DFT results

Within LDA, polar orthorhombic (Pca21) ZrO2 with Eu on 12.5% of the cation sites and compensating vacancies on 3.12% of the O sites (stress-free, one quasi-random Zr28Eu4O62 cell, single domain, axis 1 the long one and 3 along the polarization as counted from fluorite) (remark: not checked against measurements; a more distorted form of the stress-free polar phase is lower) is found to have a piezoelectric constant e31 of 4.28 C/m², a piezoelectric constant e32 of -0.65 C/m², a piezoelectric constant e15 of 0.22 C/m² and a piezoelectric constant e24 of 1.05 C/m².